Calculated properties

We ran DFT-r2SCAN on a Zn atom (bonded to 3 O; to 4 O without the defect; 2.74 Å from the defect) at interstitial H (charge -1; as a hydroxyl; nearest metals Zn at 2.2 Å, In at 2.5 Å, Zn at 2.5 Å, Zn at 2.6 Å and Zn at 2.7 Å) in indium zinc oxide (amorphous, 1 In per 2 Zn) (remark: such values missed their lab check; a learned potential made the glass; it may ionize in a larger cell; metals trap two of the electrons, and in HSE06 such forms are almost never as stable as charge +1; includes a lasting rearrangement of the glass) and found that its ⁶⁷Zn quadrupole coupling C_Q (eQV_zz/h) is 8.9 MHz and its quadrupole asymmetry parameter η is 0.82.
When an extra Na atom in amorphous Ru72B28 (relaxed from the largest voids, mean over sites) is calculated with DFT-r2SCAN (remark: a learned potential made the glass), the Na Bader charge in the transition state for the lowest-barrier migration hop is 0.76 e, the atoms-in-molecules (AIM) volume of Na at the saddle of the easiest diffusion jump is 6.5 Å³, the m_Na at the transition state (TS) of the lowest-barrier hop is 0 μ_B and the distance from Na to its nearest atom at the easiest hop's saddle is 2.39 Å.
When H diffusion along the coincidence-site-lattice interface between Cu(111) and O-terminated α-quartz SiO2(0001) (surface cell ratio 4:1, misorientation 0°, ε1 = 2.8% and ε2 = 2.8% in SiO2) is calculated with RPBE (remark: the same calculation in r2SCAN missed its lab check; an idealized interface), the substitutional H energy relative to the most stable H site there is 0.00 eV and the energy difference between interstitial H and the most stable state of H there is 0.11 eV.
When the reaction NH3(g) + CH3* → NH2* + CH4(g) (exchange with a surface group; the molecule's H atom bonds to the surface group's C atom, and the rest of the molecule stays on the surface) at a surface Ga atom on otherwise clean In0.25Ga0.75N(10-10) (a neighbouring N bears H, 1.39 nm² cell) is calculated with r²SCAN+rVV10 (remark: not checked against measurements; one random arrangement of the alloy), the pre-reaction adsorption energy, negative when bound is -1.59 eV, the energy of reaction between isolated reactants and isolated products is -0.41 eV, the E(adsorbed products) − E(separated reactants), before desorption is -0.67 eV and the desorption energy of the gaseous product is 0.26 eV.
We ran rev-vdW-DF2//r²SCAN+rVV10 on the removal of one surface atom as SiF3(g) on silicon (111) surface, fully fluorine-terminated with one F per top Si atom, after adsorbing 5.2 F per nm² (1.15 nm² supercell) (remark: not checked against measurements; a rebuilt layer, which a real surface needn't reach; an upper bound) and found that its lowest removal energy found among the sites, with any ligands supplied by the surface is 3.10 eV.
When the reaction GeCl4(g) + H* → GeCl3* + HCl(g) (exchange with a surface group; the two bonds swap partners) at a surface Ge atom next to Ge on H-covered Si(001)-2×1 (2.36 nm² cell) is calculated with r²SCAN+rVV10, the length of the new Ge-Ge bond in the product is 2.43 Å.
We ran binary-encounter-Bethe (BEB) theory on Hartree-Fock orbitals with an ωB97M-V threshold on gaseous Rh(iPr-amd)(C2H4) (name: (N,N'-diisopropylacetamidinato)(ethylene)rhodium) (remark: not checked against measurements) and found that its electron-impact ionization rate constant (Maxwellian EEDF, Te = 2 eV) is 1.5e-15 m³/s, its electron-impact ionization rate constant (Maxwellian EEDF, Te = 3 eV) is 8.8e-15 m³/s, its electron-impact ionization rate constant (Maxwellian EEDF, Te = 5 eV) is 4.9e-14 m³/s and its electron-impact ionization rate constant (Maxwellian EEDF, Te = 10 eV) is 2.5e-13 m³/s.
When an O vacancy with 2 N in place of 2 O beside it near the interface of amorphous HfO2 on amorphous In2O3 (0.6 Å into the amorphous In2O3 from interface 1) is calculated with DFT-r2SCAN (remark: one site in one model; shallow levels aren't counted; the defect moves or rebonds away from this site; includes a wider rearrangement of the stack; a more oxidized form may be more stable), the q(EF = E_VBM), a-In2O3 is 6 e and the thermodynamically stable charge state for EF at the a-In2O3 CBM is 3 e.
When the F-Ga pair (F_O–Ga_Zr) in monoclinic ZrO2 (charge +1, spin 1/2, on the O site with 3 Zr at a mean 2.09 Å, about C1 symmetry, nucleus: O with 3 Zr at 2.03 to 2.18 Å, 2.91 Å from the atom with the most spin) is calculated with r²SCAN on HSE06 geometries (remark: a lower, rearranged state exists; in a test radical the isotropic part was over 25% off the all-electron value), the ¹⁷O A_iso is -6.08 MHz and the uniaxial hyperfine constant b of the oxygen-17 nucleus (A∥ = a + 2b) is -6.02 MHz.
When the reaction Rh(cod)* → Rh(cyclo[CH2CH2CHCHCH2CHCHCH])* + H* on Rh(100) (cod: 1,5-cyclooctadiene) is calculated with rev-vdW-DF2, the C-H bond length in the transition state (breaking bond) is 1.48 Å, the magnitude of the TS imaginary frequency with the slab atoms held fixed is 494 1/cm, the net Bader charge of the adsorbate at the transition state is 0.11 e and the zero-point vibrational energy correction to the forward reaction barrier is -0.20 eV.
When a •Ge≡Si3 dangling-bond center close to the SiO2/relaxed Si0.75Ge0.25(001) interface (0.5 Å into the Si0.75Ge0.25 from interface 2, total charge 0, reaction: Ge• + HF → Ge-F + H) is calculated with DFT-r2SCAN (remark: one path at one site in one model; the released atom ends up bonded, not free; the products have a lower arrangement; not checked against measurements), the FS energy referenced to the separated reactants, neutral dangling bond and gas-phase HF is -0.18 eV.
We ran ωB97X-D3(BJ) on the entrance-channel complex of the gas-phase TiHCl3 + BH3 → TiH2Cl2 + BH2Cl exchange reaction (multiplicity: singlet) and found that its scissile Ti–Cl bond distance is 2.17 Å, its MBO of the Ti–Cl bond that breaks in the reaction is 1.22, its scissile B–H bond distance is 1.25 Å, its MBO of the B–H bond that breaks in the reaction is 0.67, its d(Ti–H) for the bond formed by the reaction is 1.94 Å and its Mayer bond order of the new Ti–H bond made by the reaction is 0.29.
When Mg at the Σ3 (111)[1-10] symmetric tilt grain boundary in bcc W (substituting for W, 1.44 solute atoms per nm²) is calculated with PBEsol + Landauer transport (remark: the same calculation in r2SCAN missed its lab check on pure metals' clean boundaries; may not be converged), the ΔγGB (specific resistance change from the clean GB) is -0.070 fΩ m², the ASR (area-specific resistance) is 1.34 fΩ m², the 1 − T̄ (T̄ = mean electron transmission probability) is 55.5 % and the G/A (Landauer) is 0.4136 ×10¹⁵ S/m².
We ran DFT-r2SCAN on a Ga atom (bonded to 4 O; 2.93 Å from the defect) at an O vacancy holding one H (charge -1; as H on metal; the missing O was bonded to 3 Ga; nearest metals Ga at 1.9 Å, Ga at 2.0 Å, Ga at 2.5 Å, Ga at 2.9 Å and Zn at 3.0 Å) in gallium zinc oxide (amorphous, 5 Ga per 1 Zn) (remark: not checked against measurements; a learned potential made the glass; metals trap two of the electrons; includes a lasting rearrangement of the glass; without the cell's charged background, about 0.2 eV higher per unit of positive charge; with the core hole its sign may differ) and found that its initial-state gallium 1s core-electron binding energy minus its mean value in the film without defects is 0.04 eV and its Ga 1s binding energy shift in the initial-state approximation, relative to the same atom without the defect is -0.12 eV.
When the Cu-S pair (Cu_Zn–S_O) in zincite (ZnO) (charge +1, spin 1, about Cs symmetry, nucleus: Cu with 3 O at 1.88 to 1.90 Å and 1 S at 2.24 Å, part of the defect and with the most spin) is calculated with DFT-HSE06 (remark: transition-metal guests' couplings missed their lab check; much of the isotropic part may be the PAW potential's error; the orbital term is left out, and may be large), the ⁶³Cu principal hyperfine coupling constant (smallest in magnitude) is -193 MHz, the intermediate-magnitude principal value of the ⁶³Cu hyperfine tensor is -208 MHz, the principal value of A(⁶³Cu) with the largest magnitude is -343 MHz and the ⁶³Cu Fermi contact term due to core polarisation is -131 MHz.
We ran DFT-r2SCAN on B at an interstitial site (B_i) in PtAl2 in Fm-3m (most stable, B-for-Pt kick-out, B surrounded by 8 Al, host Pt relaxed off lattice sites, μ_B from B2H6 with loss of H2) (remark: not checked against measurements; the lowest interstitial has a host atom off its site, which may take a high barrier to reach; in the undisturbed crystal it would dissolve less, bind to vacancies much more strongly and perhaps move faster) and found that its solution energy without ZPE correction is 1.59 eV and its ZPE-corrected solution energy is 1.22 eV.
We ran LAK on r²SCAN geometries on an O atom (neighbours Ga at 1.87 Å (which has 3 O), In at 2.13 Å (5 O), Ga at 2.15 Å (5 O), In at 2.23 Å (5 O); 3.27 Å from the defect) at an O vacancy holding one H (charge 0; as H on metal; the missing O was bonded to 1 In and 2 Ga; nearest metals Ga at 1.7 Å, In at 1.9 Å, Ga at 2.3 Å, Ga at 3.3 Å and In at 3.4 Å) in indium gallium oxide (amorphous, 1 In per 5 Ga) (remark: not checked against measurements; a learned potential made the glass; this form is never the stable one in HSE06) and found that its ¹⁷O a_iso is -78.0 MHz, its smallest-magnitude ¹⁷O A-tensor principal component is -65.0 MHz, its intermediate-magnitude principal value of the ¹⁷O hyperfine tensor is -66.0 MHz and its principal value of A(¹⁷O) with the largest magnitude is -102 MHz.
When the reaction Ni(dmap)* + H* → Ni* + Hdmap* on Al-terminated NiAl(100) (Hdmap: 1-dimethylamino-2-propanol, dmap: 1-dimethylamino-2-propoxide) is calculated with rev-vdW-DF2 (remark: this method puts whole depositions too far uphill), the ΔrE for separately adsorbed species is 1.76 eV.
When the Al PKA in AlAs in F-43m (PKA coordinated by 4 As, 144-atom supercell, 0 K, recoil direction [-1 -0.72 0.65], 11° from the direction to a bonded neighbor, impact parameter 0.5 Å with the As atom 2.4 Å ahead) is calculated with r²SCAN molecular dynamics (remark: not checked against measurements), the displacement threshold energy Ed for creating a stable defect of any kind is 21.6 eV and the TDE for Frenkel pair production (PKA or any other atom) is 21.6 eV.
We ran rev-vdW-DF2 on the transfer of one hydrogen atom from HCN* to the surface, leaving CN*, on Al/Ir-terminated IrAl(110) at an initial coverage of 15.6 Al* per nm² (supercell area of 1.02 nm²) (remark: this method missed its lab check on clean surfaces' barriers; the surface itself rearranges) and found that its ETS − E(separately adsorbed products) is 0.93 eV.
When an ordered monolayer of the amine C6H7N (R-NH2 → RNH2*, R = phenyl) on pristine AlN(10-10) (molecular coverage 3.24 nm⁻², 1 per periodic cell) is calculated with rev-vdW-DF2 (remark: this kind of calculation missed its lab check; such changes were mostly too negative; protons moved, so the layer isn't quite the equation's product), the work function change upon coating (vacuum level shift, no band bending) is -0.81 eV.
When a shorted capacitor of polar (Pca21) HfO2 (001) between Si-ended MoSi2(001) electrodes (8 cation planes thick, tetragonal MoSi2 strained to fit the film, abrupt single-domain model, polarization counted from cubic fluorite, polarized from bottom to top, with one O moved from the film's outermost layer into the electrode at the bottom interface, one per 52 Å², neutral cell) is calculated with r²SCAN+rVV10 (remark: not checked against measurements), the Bader electron transfer from the defect to the bottom electrode atoms is -0.39, the net electrons gained by the top electrode's host atoms from the defect (QTAIM) is 0.08, the Bader charge on the moved O atom is -1.57 e and the penetration depth of the moved O into the electrode, measured from its first metal plane is 2.19 Å.
We ran DD-PBE0 on HSE06 geometries on the F-N pair (F_O–N_O) in Si2N2O in Cmc21 (charge +1, spin 1/2, about Cs symmetry, nucleus: N with 2 Si at 1.70 Å, part of the defect and with the most spin) and found that its isotropic part of the nitrogen-14 hyperfine tensor is 27.4 MHz, its dipolar hyperfine coupling T of ¹⁴N (A∥ = A_iso + 2T) is 38.8 MHz, its e²Qq/h (¹⁴N) is 5.57 MHz and its Voronoi spin population of the atom is 0.848 electrons.
We ran PBEsol on rescaled RPBE geometries on the bound vacancy–sulfur pair in Co in Fm-3m (ferromagnetic host, sulfur adjacent to 12 cobalt atoms, counting the energy to form the vacancy, supplied by H2S giving off H2) (remark: not checked against measurements) and found that its solution energy without ZPE correction is 0.36 eV.
We ran HSE06 on r²SCAN+rVV10 geometries on charge-compensated Be-doped tetragonal ZrO2 (P42/nmc) with Be on 3.12% of cation sites and vacancies on 1.56% of O sites (εxx = εyy = 0% referred to the polar phase's (001) plane, this phase's own lowest-energy orientation, one SQS realization, Zr31BeO63) (remark: the same calculation in r2SCAN+rVV10 missed its lab check) and found that its total energy relative to the ferroelectric orthorhombic (Pca2_1) film is 6.6 meV per formula unit.
When gaseous AlF(NH2)2 (name: diamidofluoroaluminium) is calculated with binary-encounter-Bethe (BEB) theory on G0W0 levels//ωB97X-D3(BJ) (remark: not checked against measurements), the electron-impact ionization rate constant (Maxwellian EEDF, Te = 2 eV) is 1.9e-16 m³/s, the electron-impact ionization rate constant (Maxwellian EEDF, Te = 3 eV) is 1.6e-15 m³/s, the electron-impact ionization rate constant (Maxwellian EEDF, Te = 5 eV) is 1.1e-14 m³/s and the electron-impact ionization rate constant (Maxwellian EEDF, Te = 10 eV) is 5.8e-14 m³/s.
When an orthorhombic (Pca2_1) Hf0.5Zr0.5O2(001) ferroelectric capacitor with Nb-terminated NbN(111) electrodes at zero bias (8 cation planes thick, ordered alloy, rock-salt NbN strained to fit the film, abrupt single-domain model, polarization counted from cubic fluorite, polarized from bottom to top, with one O moved from the film's outermost layer into the electrode at the top interface, one per 79 Å², neutral cell, planes counted from the interface that the polarization points away from) is calculated with r²SCAN+rVV10 (remark: not checked against measurements; an electrode reconstructed), the mean cation Bader charge q_Bader in cation plane 7 is 2.65 e and the mean cation Bader charge q_Bader in cation plane 8 is 2.01 e.
When an adatom of Cr on free-standing monolayer 1T-HfS2 is calculated with r²SCAN+rVV10+SOC (remark: such values missed their lab check), the (+2/+1) charge transition level above the VBM is 0.06 eV, the (+2/+1) charge transition level below the CBM is 1.50 eV, the ε(+2/+1) vs. vacuum is -6.58 eV, the (+1/0) charge transition level above the VBM is 1.28 eV, the (+1/0) charge transition level below the CBM is 0.28 eV and the ε(+1/0) vs. vacuum is -5.36 eV.
When SiH3SiH2 adsorbate on the Si-terminated (011) surface of IrSi (axis setting b < a < c) precovered with 8.9 Cl atoms per nm² (supercell area of 1.57 nm²) is calculated with RPBE//rev-vdW-DF2 (remark: the same calculation in rev-vdW-DF2 missed its lab check on clean surfaces; an adsorbate has partly split), the coverage-induced change in adsorption energy from the clean surface (positive if weaker) is 1.34 eV.
We ran DFT-HSE06 on the Al-Fe pair (Al_Ga–Fe_Ga) in wurtzite GaN (charge 0, spin 5/2, about C1 symmetry, nucleus: Ga with 4 N at 1.94 to 1.95 Å, 3.18 Å from the atom with the most spin, the higher in isotropic coupling's size of 2 such) (remark: the isotropic part lacks core polarization) and found that its gallium-69 contact hyperfine constant is 6.55 MHz and its dipolar hyperfine coupling T(⁶⁹Ga) (A∥ = A_iso + 2T) is 0.93 MHz.
When gaseous Sr(C13H22N)2 (C13H22N has SMILES Cc1c(C)c(CCN(C)C)[c-](C)c1C) (from the crystal with space group R-3c, 6 formula units per primitive cell, hypothetical packing copied from the Ba analogue) is calculated with rev-vdW-DF2, the permanent electric dipole moment (μ) is 5.04 D, the ⟨Sr–C⟩ is 2.830 Å and the ⟨Sr–N⟩ is 2.802 Å.
When a Zn atom (bonded to 4 O; 3.94 Å from the defect) at an O vacancy holding one H (charge +1; as H on metal; the missing O was bonded to 1 Ga and 3 Zn; nearest metals Zn at 1.7 Å, Zn at 2.1 Å, Zn at 2.2 Å, Ga at 3.0 Å and Zn at 3.4 Å) in amorphous Ga-Zn oxide (Ga:Zn = 1:5) is calculated with LAK on r²SCAN geometries (remark: such values missed their lab check; a learned potential made the glass), the ⁶⁷Zn quadrupole coupling C_Q (eQV_zz/h) is 31.5 MHz.